formula  space group  system  measured  theory  remark  result
GeSi5C5Sn  P3m1  neutral C vacancy (site 3 of 5), 36-atom cell  -  PBEsol  -  average outward displacement of the defect's nearest neighbors -0.134 Å; largest displacement magnitude among host-lattice atoms 0.763 Å
Ga2CS  R3m  neutral point defect Ga_i, vs. pure elements, 28 atoms/cell  -  SCAN  doubtful: it includes the strain energy of another functional's geometry  E_form 4.72 eV
HgSe  P3221  -  HgSe (F-43m): band gap 0.0 eV (zero-gap material)  WC  -  theoretical maximum bandgap in the neighbourhood of the Fermi energy 1.065 eV; theoretical gap between the highest occupied and lowest unoccupied levels 1.065 eV
NbSiC2  P63mc  point defect Ta_Nb, substituted fraction x = 1/8  -  PW91  doubtful: it includes the strain energy of another functional's geometry  substitution energy -0.19 eV
Cd3SSeTe(010) slab  Imm2  4.4 Å slab  -  PW91  doubtful: it includes the strain energy of another functional's geometry  γ_surf 0.22 J/m²
TiSiC2  P3m1  point defect Nb_Ti (site 3 of 3), substituted fraction x = 1/9  -  PBEsol  doubtful: the moment doesn't fit the electron count, so bands are partly filled on this k-mesh  net spin magnetisation per cell 0.606 μB; highest spin moment of any atom 0.069 μB
BiGaCS  R3m  -  -  PBE+D3(BJ)  -  lattice parameter along the a axis 3.593 Å; lattice constant c 23.74 Å; D_calc 6.059 g/cc; average nearest-neighbour interatomic distance 2.136 Å; average layer spacing d_avg 7.915 Å
Pt2YSi2  P4/nmm  -  -  LDA  -  density of states N(E) averaged over approximately E_F ± 0.2 eV 0.498 states/eV per atom
In3AlN4  Pmc21  -  -  HSE06@PBE  -  theoretical band gap 1.24 eV
rock-salt CdO(001) slab  -  4.7 Å slab  -  r²SCAN  -  ionization potential (IP) 5.01 eV
InZnScO4(11-20) slab  R3m  6.9 Å slab  -  PBE  -  E_vac − E_CBM 3.69 eV
ordered W0.5Mo0.5Si2  -  (100) slab, film thickness ca. 8 Å, Miller indices {001} in the underlying tetragonal lattice, As substitution at the outermost Si positions  -  r²SCAN  -  density of states N(E) averaged over approximately E_F ± 0.2 eV 0.706 states/eV per atom
Pb3Mg  P-6m2  -  -  PBE  -  lattice parameter along the a axis 3.526 Å; lattice constant c 11.04 Å; D_calc 9.021 g/cc; average nearest-neighbour interatomic distance 3.319 Å; minimum distance between any two atoms 3.250 Å
WN(10-10) slab  P63mc  7.5 Å slab  WN (phase not stated): work function 5 eV (capacitor top electrode material)  PBEsol  -  vacuum work function 4.42 eV
Al6PAs5  Pm  -  -  PBEsol  -  volume 22.5 Å3/atom
HfZrSe4  R-3m  (11-20) surface, 9.9 Å film  -  r²SCAN  -  E_vac − E_CBM 4.80 eV
NbTa2C3(010) slab  Immm  6.7 Å slab  -  PBE  -  vacuum work function 3.49 eV
ScSb3Se2Te4  -  point defect Sn_Sb (site 2 of 3) in a sheet, substituted fraction x = 1/6  -  PBE  doubtful  vacuum work function 4.80 eV
In3GaTe2Se2  P3m1  neutral In-on-Te antisite (next to 3 Ga), 32-atom cell  -  PBE+D3(BJ)  doubtful: the moment doesn't fit the electron count, so bands are partly filled on this k-mesh  net spin magnetisation per cell 0.666 μB; highest spin moment of any atom 0.061 μB
wurtzite GaSb(10-10) slab  P63mc  14.9 Å slab  -  PBE+D3(BJ)  doubtful: it includes the strain energy of another functional's geometry  γ_surf 0.61 J/m²
GeSiN2O  P21  (100) surface, 14.5 Å film  -  PBE  -  theoretical band gap 2.90 eV
HfZr3Ga2  Fmm2  -  -  PBEsol  -  volume 19.5 Å3/atom
WTe2  -  point defect Sb_W in a sheet, substituted fraction x = 1/12  -  r²SCAN+rVV10  -  vacuum work function 4.48 eV
chalcopyrite InCuS2(110) slab  I-42d  5.8 Å slab  InCuS2 (I-42d): ionisation energy 5.05 eV  PBE  -  ionization potential (IP) 5.00 eV